{"compound": "Na3AgBr3I", "space_group": "Cm, #8", "method": "RS-DDH", "calculated band gap [eV]": 5.63}